* perovskite-type CaTiO3 in which sodium replaces 1 of the calcium atoms and fluorine replaces 1 of the oxygen atoms in 8 formula units, lowest arrangement found, stress-free, space group Pm: r2SCAN+rVV10 (remark: not checked against measurements) max. O displacement from ideal site 0.56 angstrom, max. F displacement from ideal site 0.50 angstrom
* perovskite SrTiO3:Ba (4 Ba_Sr per 8 f.u.), one quasi-random cell, (110) film at -2% biaxial strain, space group Ama2: r2SCAN+rVV10 (remark: not checked against measurements; for one orientation of the dopants) max. O displacement from ideal site 0.05 angstrom
* perovskite-type BaTiO3 in which lanthanum replaces 1 of the barium atoms and nitrogen replaces 1 of the oxygen atoms in 8 formula units, lowest arrangement found, stress-free, space group Cm: r2SCAN+rVV10 (remark: not checked against measurements) max. O displacement from ideal site 0.10 angstrom, max. N displacement from ideal site 0.09 angstrom
* perovskite superlattice with BaTiO3 and BaSnO3 layered parallel to the (110) plane, 3 and 1 cation planes in turn, stress-free, space group Pmm2: r2SCAN+rVV10 (remark: not checked against measurements) max. O displacement from ideal site 0.07 angstrom